Calculated properties

TASK predicts that W2C in P-31m (-0.8% uniaxial strain along [0001]) has a density of states within about 0.2 eV of the Fermi energy of 0.521 states/eV per atom.
DFT (r2SCAN) gives Mo13Nb3 in Amm2 (at p = 5 GPa) a cell volume per atom of 16 Å³/atom.
SOGGA gives ScFeSb in P63mc (spins ferromagnetic) a magnetic moment of 0.5 μ_B/atom.
DFT (PBEsol) predicts that CoMn6Ni in P-6m2 has a cell volume per atom of 10 Å³/atom.